First-principles data

Task: estimate the PBEsol on rescaled r2SCAN geometries result for the V_Al–Cl complex in intermetallic Ni3Al (space group Pm-3m) (Al vacancy creation plus Cl insertion beside 12 Ni, chemical potentials set by Cl2 gas and pure aluminum) (remark: not checked against measurements; run without spin, though r2SCAN would give the crystal moments).
Answer: solution energy E_sol excluding zero-point energy 3.85 eV and E_sol incl. r2SCAN ZPE 3.86 eV

Task: estimate the HSE06 hybrid DFT result for an O vacancy near the interface of amorphous HfO2 on amorphous In2O3 (1.3 Å into the amorphous In2O3 from interface 1, total charge +2, reaction: H in the O vacancy + H on a nearby anion → the vacancy + H2) (remark: one path at one site in one model; the reactants have a lower arrangement; not checked against measurements).
Answer: ΔE‡ (forward) 0.59 eV and EFS − EIS 0.34 eV

Task: estimate the r2SCAN meta-GGA result for the V_Ru–F complex in intermetallic Ru2Al3 (space group I4/mmm) (F coordinated by 5 Al).
Answer: ħω_min of the three F normal modes (frozen host) 16 meV, second-lowest of the three local vibrational mode energies of F (host atoms fixed) 16 meV and vibrational quantum hν of F in a rigid host (stiffest of three modes) 50 meV

Q: What does RPBE//rev-vdW-DF2 give for the reaction CH3CH* → CH3* + CH* on Ru/Si-terminated CsCl-type RuSi(110)?
A: The reaction barrier measured from the adsorbed reactant is 1.21 eV.

Q: What does r2SCAN+rVV10//rev-vdW-DF2 give for the surface reaction CH3NCH_ads → CH3_ads + HCN_ads at the Si/Ti-terminated (0001) surface of Ti5Si3 (remark: not checked against measurements; run without spin, with rev-vdW-DF2's change with spin added; the program warned about an electronic state)?
A: The reaction energy relative to isolated adsorbed species, without coadsorbate interactions is -1.90 eV.

Q: What does r2SCAN meta-GGA give for an O atom (bonded to 4 Ga at 1.97 to 2.12 Å) in amorphous InGaZnO_x (In/Ga/Zn molar ratio 1/4/1) (no defects, quench #2) (remark: such values missed their lab check; a learned potential made the glass)?
A: The ¹⁷O quadrupolar coupling constant C_Q is 4.12 MHz and the quadrupolar asymmetry parameter ηQ is 0.34.

Task: estimate the HSE06 hybrid DFT result for an O vacancy with added H near the interface of amorphous Al2O3 on amorphous InGaZnO4 (2.0 Å into the amorphous Al2O3 from interface 2) (remark: one site in one model; a lower structure may be missing; the passivant doesn't stay bonded at the defect; includes a wider rearrangement of the stack; not checked against measurements).
Answer: binding energy of H relative to a free H atom (positive if bound), charge state +2 before and after binding 1.16 eV

Task: estimate the HSE06 (partly with r2SCAN force constants) + T-matrix and Boltzmann transport result for Ge replacing Sn (GeSn) in cassiterite (SnO2) (uncharged defects, mean over crystal directions) (remark: the same calculation in r2SCAN missed its lab check).
Answer: phononic thermal conductivity at room temperature with 1 × 10¹⁷ defects per cubic centimeter 47.7 W/(m K), phonon thermal conductivity at room temperature and a defect density of 1 × 10¹⁸ cm⁻³ 47.7 W/(m K), κph (T = 300 K, n_def = 1 × 10¹⁹ cm⁻³) 47.2 W/(m K), lattice thermal conductivity at room temperature for a defect concentration of 1 × 10²⁰ cm⁻³ 43.4 W/(m K) and lattice thermal conductivity κL (300 K, 1e21 defects/cm³) 28.7 W/(m K)

Q: What does ωB97M-V/C-PCM//B3LYP-D4 give for Ge(OSiH3)2(SiH3)-SiH3 + HF2⁻(aq) (Ge–Si cleavage, cluster model of SiGe under native oxide) (extra explicit waters: 3, etchant: 1 M, mechanism: associative, path: alternative to the lowest found) (remark: this method missed its lab check; rough, as a constrained structure stands in for a saddle; ωB97M-V's barriers for Ge and SiGe are far above those from measured etch rates)?
A: The Gibbs free energy barrier at 25 °C (largest rise from the reactants or any preceding minimum) is 151.9 kJ mol⁻¹.

Task: estimate the B2GP-PLYP-D3(BJ)//ωB97X-D3(BJ) result for the reaction SOI2(g) + e⁻ → SI2⁺(g) + O(g) + 2e⁻ (remark: not checked against measurements).
Answer: 0 K thermochemical threshold energy 12.43 eV

Q: What does optB88-vdW//rev-vdW-DF2 give for CH3O* → HCHO* + H* on the Si-terminated tetragonal MoSi2(112) surface (remark: the same calculation in rev-vdW-DF2 missed its lab check)?
A: The reaction barrier measured from the adsorbed reactant is 1.77 eV.

Q: What does transition-state theory on r2SCAN+rVV10 give for chlorotrimethylsilane adsorbed on Mo (110), bare (1.12 nm² slab cell, gas phase at 10 Pa)?
A: The log10 of the equilibrium site occupancy (fraction of sites) by the intact molecule at 250 °C, neglecting reactions is -4.6.

Task: estimate the transition-state theory on r2SCAN+rVV10 result for the reaction MoOCl4 → MoOCl3* + Cl* at a full inhibitor layer of ethanol (bound by EtOH → C2H5O* + ½ H2; 6.7 per nm²) on clean TiN(100) surface (1.78 nm² slab cell, gas phase at 10 Pa) (remark: not checked against measurements; a product has no bond to the surface, and might desorb; each molecule is taken to wait as the bound ion; with estimated vibrations).
Answer: base-10 logarithm of the reverse rate coefficient in s⁻¹ at 400 °C 8.3

Task: estimate the scalar-relativistic r2SCAN result for a neutral Xe atom interacting with a neutral W atom in vacuum (head-on impact, CM-frame energies, lowest electronic state obtained) (remark: not checked against measurements; lacks spin-orbit coupling, which matters here).
Answer: minimum interatomic separation R_min in a collision at 1 eV 2.489 angstrom, minimum interatomic separation R_min in a collision at 3 eV 2.222 angstrom, minimum interatomic separation R_min in a collision at 10 eV 1.890 angstrom, minimum interatomic separation R_min in a collision at 30 eV 1.604 angstrom and minimum interatomic separation R_min in a collision at 100 eV 1.290 angstrom

Task: estimate the ωB97M-V//ωB97X-D3(BJ) result for the gas-phase dissociation SiMe2(OSiH3)⁺ → SiMe(OSiH3) + CH3⁺ (remark: not checked against measurements).
Answer: dissociation energy D_0 5.99 eV

Task: estimate the PBE0-D3(BJ) on r2SCAN+rVV10 geometries result for the reaction B-O + HF → B-F + H-O of one molecule with one B-O bond in borosilicate glass (BSG) with 4 B atoms per 15 Si atoms (Si30B8O72 cell) (attack on B in one BO3 unit, breaking a representative 1.36 Å bond to the O that bridges 1 B and 1 Si at 125°) (remark: not checked against measurements; the glass is a bond-switching model).
Answer: energy of the pre-reaction complex relative to the gas-phase molecule and the bare glass -0.38 eV

Task: estimate the r2SCAN-D4//ωB97X-D3(BJ) result for the gas-phase dissociative ionization e⁻ + HfI(NMe2)3 → Hf(NMe2)3 + I⁺ + 2 e⁻ (remark: not checked against measurements; includes a large, rough spin-orbit shift).
Answer: 0 K thermochemical threshold energy 14.62 eV

Q: What does rev-vdW-DF2 give for AlCp adsorbed on Al-terminated Al3Ta(110)?
A: The shortest Al-Al bond length at the adsorbate/surface interface is 2.50 angstrom, the minimum adsorbate–surface Al–Ta distance is 2.60 angstrom, the longest intra-adsorbate C-C bond length is 1.45 angstrom and the intramolecular Al–C bond length of the adsorbed species is 2.12 angstrom.

Q: What does RPBE at r2SCAN's lattice give for substitutional Al (AlSi) in Si (charge -1, Td symmetry, atom: the defect's Al, with 4 Si as neighbours)?
A: The highest single-atom vibrational wavenumber in a 64-site cell with one k-point and all other atoms frozen is 348 1/cm.

Q: What does rev-vdW-DF2 give for an adlayer of C2H5 on Ru(10-11) (0.93 nm² cell) (remark: at best metastable in rev-vdW-DF2; a forced packing, past saturation)?
A: The work function for an areal density of 10.8 adsorbates per nm² is 3.40 eV and the mean Bader charge per adsorbate at 10.8 per nm² is -0.26 e.

Q: What does HISS give for an N dangling bond (backed by two Si and one Al) near the interface of Si3N4 on the polar faces of Al0.25Ga0.75N (1.2 Å into the amorphous Si3N4 from interface 1, the metal face, (0001), of Al0.25Ga0.75N against Si3N4, total charge +1, reaction: N-H + H on an anion → bare N + H2) (remark: one path at one site in one model; an end point may not be fully relaxed; the end is hardly a minimum; more than one step, with one saddle converged; a lower spin state wasn't relaxed; not checked against measurements)?
A: The reverse barrier is 0.06 eV.

Q: What does r2SCAN meta-GGA give for interstitial H next to interstitial H in beta-Si3N4 (space group P63/m) (in its lowest form at each charge) (remark: the pair may not be bound; not checked against measurements)?
A: The P_min (q = +2, EF at VBM), lowest principal value of the elastic dipole tensor Pij (P > 0 for expansion) is 4.0 eV, the intermediate principal value of the elastic dipole tensor (positive = expansive) for charge state +2, Fermi level at the VBM is 9.0 eV and the largest eigenvalue of the defect force-dipole tensor at charge +2, with the Fermi level at the valence band edge (positive when the defect expands the lattice) is 9.0 eV.

Task: estimate the ωB97M-V//r2SCAN+rVV10 result for MeNH2 adsorbed on hydroxylated α-Al2O3(0001), with 15.3 bridging OH per nm² (molecular adsorption, coverage 0.73 nm⁻²) (remark: not checked against measurements).
Answer: adsorption energy E_ads (negative = exothermic) -0.56 eV

Q: What does PBE0-D3(BJ) give for the gas-phase reaction Ta(NtBu)(NEt2)3 + H2O → Ta(NtBu)(NEt2)2(OH) + HNEt2 (remark: not checked against measurements; the reactants first form a complex; the barrier from the reactants' complex may be much higher)?
A: The one-step enthalpic barrier at 298 K, measured from the isolated reactants is -10.4 kJ mol⁻¹ and the entropy of activation at 298 K and 1 bar (elementary step, from separated reactants) is -175 J/(mol K).

Task: estimate the PBEsol on r2SCAN+rVV10 geometries result for a free-standing HfO2 slab (parent phase: monoclinic P21/c, orientation: (010), cation layers: 6) (with 2 adsorbed H2O per face in a 26 Å² surface unit cell) (remark: not checked against measurements; sensitive to the arrangement of H).
Answer: unsigned vacuum potential jump ΔV_vac between opposite faces 0.00 eV

Q: What does binary-encounter-Bethe (BEB) theory on Hartree-Fock orbitals with an ωB97M-V threshold give for gaseous Ir(O2CH)2 (name: bis(formato)iridium) (remark: not checked against measurements; Hartree-Fock's electronic state may differ from DFT's)?
A: The maximum total electron-impact ionization cross section is 13.8 Å² and the electron energy E_max at peak ionization cross section is 94 eV.

Q: What does r2SCAN+rVV10//rev-vdW-DF2 give for CH3Cl* → CH3* + Cl* on Co(0001) (remark: the same calculation in rev-vdW-DF2 missed its lab check)?
A: The reaction barrier measured from the adsorbed reactant is 0.31 eV and the Ea,app (from the gas-phase reactant) is -0.25 eV.

Q: What does harmonic transition-state theory on optB88-vdW//rev-vdW-DF2 give for the reaction CO* → C* + O* on Mo/N-terminated β-Mo2N(001) (remark: the same calculation in rev-vdW-DF2 missed its lab check on barriers)?
A: The decadic logarithm of the forward rate coefficient in s⁻¹ at 200 °C is 1.7, the decadic logarithm of the forward rate coefficient in s⁻¹ at 300 °C is 3.6, the decadic logarithm of the forward rate coefficient in s⁻¹ at 400 °C is 5.0, the log10(k_rev/s⁻¹) at 300 °C, per site at unit coverages is -5.6 and the log10 of the reaction probability per gas-surface collision at 300 °C is 0.0.

Q: What does rev-vdW-DF2 on r2SCAN+rVV10 geometries give for one selenium atom on defect-free free-standing single-layer hexagonal BN (remark: barely checked against measurements)?
A: The energy required to remove the atom from its most stable site to the free-atom state is 0.67 eV.

Task: estimate the ωB97M-V//ωB97X-D3(BJ) result for the gas-phase dissociation GeCl2(PMe3)⁺ → GeCl(PMe3)⁺ + Cl (remark: not checked against measurements).
Answer: dissociation energy D_0 2.23 eV

Q: What does r2SCAN meta-GGA give for the 10 O atoms (those within 4 Å of the defect) at an O vacancy (charge 0; the missing O was bonded to 1 Ga and 2 Zn; nearest metals Ga at 1.5 Å, Zn at 1.5 Å, Zn at 2.2 Å, Ga at 3.2 Å and Ga at 3.6 Å) in amorphous InGaZnO4 (a-InGaZnO4) (remark: not checked against measurements; a learned potential made the glass)?
A: The mean initial-state O 1s core-level shift (CLS) in binding energy vs. the same atoms without the defect is 0.07 eV.

Q: What does r2SCAN ΔSCF on r2SCAN+rVV10 geometries give for an O atom (bonded to H and C, and to Ta of the surface) of intact adsorbed iPrOH on bare, distorted (100) surface of cubic TaN (adsorbed at a surface density of 0.65 × 10¹⁴ per cm²) (remark: its lab check passed, but had no case like this; the thin slab distorts; the surface is metastable, as it has a lower form; the slab is probably too thin, so it may be 0.4 eV off)?
A: The O 1s core-level binding energy (CLBE, Fermi-level reference, aligned to one measured peak) is 534.40 eV.